ZnHgS2 (P-4m2), +1.5% uniaxial strain along [100], other dimensions held | PBEsol | energy relative to the unstrained cell 1.377 meV/atom | uniaxial stress, positive in tension 1.566 GPa
Pb2InNbO6 (Amm2), +1% (100) biaxial strain | SevenNet-0 (machine-learned potential) | energy relative to the unstrained cell 0.802 meV/atom | mean in-plane stress, positive in tension 0.812 GPa
KRb3Ni2O4 (Amm2), +2.4% biaxial strain in the (001) plane, other dimensions held | r²SCAN (remark: doubtful: it includes the strain energy of another functional's geometry) | energy relative to the unstrained cell 12.54 meV/atom
Hf2ZrTiO8 (Pm), +3% biaxial strain in the (001) plane, other dimensions held | PBEsol (remark: doubtful) | energy relative to the unstrained cell 18.97 meV/atom
CdCO (I212121), +3% biaxial strain in the (001) plane | PBEsol | energy relative to the unstrained cell 1.956 meV/atom | mean in-plane stress, positive in tension 0.721 GPa
Au4PbBi (F-43m), +1.6% biaxial strain in the (001) plane | MACE-MPA-0 (machine-learned potential) | energy relative to the unstrained cell 1.585 meV/atom | mean in-plane stress, positive in tension 0.692 GPa
Hg2SeTe (P3m1), +3% uniaxial strain along [11-20] | rev-vdW-DF2 | energy relative to the unstrained cell 2.030 meV/atom | uniaxial stress, positive in tension 0.663 GPa
zinc-blende ZnO, -3% (110) biaxial strain | PET-OMat-S (machine-learned potential) | energy relative to the unstrained cell 14.06 meV/atom | mean in-plane stress, positive in tension -5.937 GPa
ZrSn3C4 (P-43m), under uniaxial strain of +0.5% in the [001] direction | RPBE (remark: doubtful: it includes the strain energy of another functional's geometry) | energy relative to the unstrained cell -0.719 meV/atom
monoclinic ZrO2 (P21/c), +2% uniaxial strain along [010], other dimensions held | r²SCAN (remark: doubtful: it includes the strain energy of another functional's geometry) | energy relative to the unstrained cell 1.035 meV/atom
Ge5Si3C2 (R3m), +3% (0001) biaxial strain | MACE-MPA-0 (machine-learned potential) | energy relative to the unstrained cell 15.30 meV/atom | mean in-plane stress, positive in tension 4.481 GPa
vacancy-ordered double perovskite Cs2TeCl6, under uniaxial strain of -1% in the [110] direction | LDA | energy relative to the unstrained cell 0.260 meV/atom | uniaxial stress, positive in tension -0.299 GPa
SiV2MoO10, sheet, uniaxial strain ε_yy = +0.75%, y in-plane and ⊥ shortest lattice vector | PBEsol | energy relative to the unstrained cell 0.017 meV/atom | uniaxial stress, positive in tension 0.286 N/m
GaAlO3 (R3m), +0.8% (11-20) biaxial strain | MACE-MPA-0 (machine-learned potential) | energy relative to the unstrained cell 1.230 meV/atom | mean in-plane stress, positive in tension 2.502 GPa
ZnSiS3 (R3c), under uniaxial strain of +2% in the [0001] direction | PET-OMat-S (machine-learned potential) | energy relative to the unstrained cell 2.356 meV/atom | uniaxial stress, positive in tension 2.124 GPa
W3MoO12 (R-3), +2% (11-20) biaxial strain | PET-OMAD-S (machine-learned potential) | energy relative to the unstrained cell 1.875 meV/atom | mean in-plane stress, positive in tension 2.934 GPa